BiAuCa2 [Immm, no. 71] / DFT-r2SCAN / V/N: 27 Å³/atom
FeB-type titanium monosilicide / PET-OMAD-S (machine-learned potential) / Voigt–Reuss–Hill shear modulus: 96.72 GPa / isotropic Young's modulus in the Voigt–Reuss–Hill (VRH) scheme: 237.4 GPa / νH: 0.227 / aggregate compressional wave velocity VP: 7.939 km/s / vt (polycrystal): 4.717 km/s / θD^el: 637.6 K [observed: Young's modulus = 214.84 GPa]
Pb2HfGeO8 [Cmmm, no. 65] / PET-OMAD-S (machine-learned potential) / softest optical mode frequency at q = 0 (negative if unstable): 56.10 cm-1 / orientation-averaged phonon thermal conductivity at room temperature: 6.799 W m-1 K-1 / average κL at room temperature (isotopically pure): 6.824 W m-1 K-1
WMoRhRu [Pmmm] / MACE-MPA-0 (machine-learned potential) (remark: without LO-TO splitting) / highest optical phonon frequency at Γ: 179 cm-1
In4PAsSb2 [P3m1] / DFT-PBEsol / softest optical mode frequency at q = 0 (negative if unstable): 26.69 cm-1 / orientation-averaged phonon thermal conductivity at room temperature: 7.411 W m-1 K-1 / κL (⊥ c, 300 K): 8.063 W m-1 K-1 / lattice thermal conductivity κL along c at room temperature: 6.107 W m-1 K-1 / average κL at room temperature (isotopically pure): 7.436 W m-1 K-1
ordered Rb2S0.5Se0.5 [P4/mmm, no. 123], +1% biaxial strain in the (001) plane / DFT-HSE06 / calculated energy band gap: 2.7 eV
LiAgNaSb [P6_3mc, no. 186], +1% biaxial strain in the (0001) plane / DFT-PBEsol / V/N: 22 Å³/atom
Ca2CdO3 [Immm] / optB88-vdW / calculated energy band gap: 2.1 eV
AlGa2Sb3 [C222, no. 21] / TASK / calculated smallest direct gap: 1.204 eV
CdNS3 [R-3, no. 148] / rVV10 / bulk modulus B0: 41 GPa
AlGaTi [P-6m2, no. 187] / DFT (LDA) / mean density of states in a window of roughly ±0.2 eV centred on EF: 1.013 states/eV per atom / average band velocity magnitude at EF: 2.435 10⁵ m/s
AlTiB4 [P6/mmm, no. 191], 1 + 1 superlattice / rSCAN / V/N: 8 Å³/atom
WIr2In [P4/mmm] / DFT-HSE06 / V/N: 16 Å³/atom
WNi2 [Immm] / DFT-r2SCAN / bulk modulus B0: 274 GPa
CoAgCuBr4 [I-4, no. 82] / PBEsol+U (remark: doubtful) / average electron effective mass: 6.38 m_e
NiTi2 [I4/mmm, no. 139] / WC / mean density of states in a window of roughly ±0.2 eV centred on EF: 0.779 states/eV per atom / average band velocity magnitude at EF: 3.357 10⁵ m/s
ZnAuIrZr [I-4m2, no. 119] / DFT-PBEsol / heat of formation: -0.5 eV/atom
ordered Sr0.5Ca0.5Mg2SiSn [Amm2, no. 38] / DFT-r2SCAN (remark: without LO-TO splitting) / highest optical phonon frequency at Γ: 322 cm-1
Ti2Hf2As [P-3m1, no. 164] / MACE-MPA-0 (machine-learned potential) / elastic stiffness constant C11: 105.4 GPa / elastic stiffness constant C12: 95.23 GPa / elastic stiffness constant C13: 92.39 GPa / elastic stiffness constant C33: 156.1 GPa / elastic stiffness constant C44: 43.93 GPa
TiNbSnC [P63mc] / DFT-r2SCAN / intrinsic resistivity at 300 K: 27 micro-ohm cm
RhPdNi2Ge2 [P4mm] / DFT-r2SCAN / intrinsic resistivity at 300 K: 21 micro-ohm cm
zincblende magnesium selenide, +2.4% shear strain between [001] and [110] / DFT-r2SCAN / elastic strain energy: 1.249 meV per atom / shearing stress: 0.639 GPa
LiCa4B3N6 [Im-3m], on the lattice of LiSr4B3N6 / DFT-PBEsol (remark: doubtful: two programs disagree under PBEsol) / static k value: 90
δ′-Ti2N [I41/amd], +2% biaxial strain in the (001) plane / HSE12s / calculated energy band gap: 0.0 eV